formula	system	functional	remark	result
the gas-phase reaction GeCl3(hfac) → GeCl3 + hfac	hfac: hexafluoroacetylacetonato	ωB97M-V//PBE0-D3(BJ)	not checked against measurements	bond dissociation enthalpy (BDE) at 298 K 286.1 kJ mol⁻¹; reaction Gibbs free energy at 298 K and 1 bar 225 kJ mol⁻¹; reaction Gibbs free energy at 500 K and 1 bar 180 kJ mol⁻¹; reaction Gibbs free energy at 700 K and 1 bar 136 kJ mol⁻¹
gas-phase reaction LaCp2(SiH3) → LaCp2 + SiH3	-	r2SCAN-D4//PBE0-D3(BJ)	not checked against measurements	bond dissociation enthalpy (BDE) at 298 K 233.3 kJ mol⁻¹
the gas-phase reaction TiCp2(OEt)2 → TiCp2(OEt) + OEt	-	ωB97M-V//PBE0-D3(BJ)	not checked against measurements; unsure, as CCSD(T) disagrees	bond dissociation enthalpy (BDE) at 298 K 260.7 kJ mol⁻¹; reaction Gibbs free energy at 298 K and 1 bar 196 kJ mol⁻¹; reaction Gibbs free energy at 500 K and 1 bar 152 kJ mol⁻¹; reaction Gibbs free energy at 700 K and 1 bar 108 kJ mol⁻¹
the gas-phase reaction AlMe2(NEtMe) → AlMe2 + NEtMe	-	r2SCAN-D4//PBE0-D3(BJ)	not checked against measurements	bond dissociation enthalpy (BDE) at 298 K 365.4 kJ mol⁻¹
gas-phase reaction HfCpCl3 → HfCpCl2 + Cl	-	PBE0-D3(BJ)	not checked against measurements	bond dissociation enthalpy (BDE) at 298 K 483.6 kJ mol⁻¹; reaction entropy at a temperature of 298 K and a pressure of 1 bar 157 J/(mol K)
gas-phase reaction BHCl2 → BCl2 + H	-	CCSD(T)//PBE0-D3(BJ)	not checked against measurements	bond dissociation enthalpy (BDE) at 298 K 437.8 kJ mol⁻¹
gas-phase reaction B(vinyl)3 → B(vinyl)2 + vinyl	-	PBE0-D3(BJ)	not checked against measurements	bond dissociation enthalpy (BDE) at 298 K 427.6 kJ mol⁻¹; reaction entropy at a temperature of 298 K and a pressure of 1 bar 191 J/(mol K)
gas-phase reaction LaPhCl2 → LaCl2 + Ph	-	ωB97M(2)//PBE0-D3(BJ)	not checked against measurements	bond dissociation enthalpy (BDE) at 298 K 334.5 kJ mol⁻¹
the gas-phase reaction W(CO)5(N2) → W(CO)5 + N2	-	ωB97M-V//PBE0-D3(BJ)	this method missed its lab check	bond dissociation enthalpy (BDE) at 298 K 92.7 kJ mol⁻¹; reaction Gibbs free energy at 298 K and 1 bar 49 kJ mol⁻¹; reaction Gibbs free energy at 500 K and 1 bar 18 kJ mol⁻¹; reaction Gibbs free energy at 700 K and 1 bar -12 kJ mol⁻¹
gas-phase reaction SnMeF3 → SnF3 + Me	-	r2SCAN-D4//PBE0-D3(BJ)	-	bond dissociation enthalpy (BDE) at 298 K 271.4 kJ mol⁻¹
gas-phase reaction CoCp(CO)(thf) → CoCp(thf) + CO	thf: tetrahydrofuran	ωB97M(2)//PBE0-D3(BJ)	this method missed its lab check; the functionals disagree widely; a ground state's spin is unsure	bond dissociation enthalpy (BDE) at 298 K 144.7 kJ mol⁻¹
gas-phase reaction SnMe2F2 → SnMeF2 + Me	-	CCSD(T)//PBE0-D3(BJ)	-	bond dissociation enthalpy (BDE) at 298 K 293.3 kJ mol⁻¹
gas-phase reaction SeCl(NHMe) → SeCl + NHMe	-	PBE0-D3(BJ)	not checked against measurements	bond dissociation enthalpy (BDE) at 298 K 242.9 kJ mol⁻¹; reaction entropy at a temperature of 298 K and a pressure of 1 bar 156 J/(mol K)
the gas-phase reaction Te(OH) → Te + OH	-	PBE0-D3(BJ)	not checked against measurements; spin-orbit coupling is treated only roughly	bond dissociation enthalpy (BDE) at 298 K 248.4 kJ mol⁻¹; reaction entropy at a temperature of 298 K and a pressure of 1 bar 106 J/(mol K)
gas-phase reaction Te(OH)2 → Te(OH) + OH	-	r2SCAN-D4//PBE0-D3(BJ)	not checked against measurements	bond dissociation enthalpy (BDE) at 298 K 277.8 kJ mol⁻¹
the gas-phase reaction GeH3F → GeH3 + F	-	PBE0-D3(BJ)	-	bond dissociation enthalpy (BDE) at 298 K 507.3 kJ mol⁻¹; reaction entropy at a temperature of 298 K and a pressure of 1 bar 136 J/(mol K)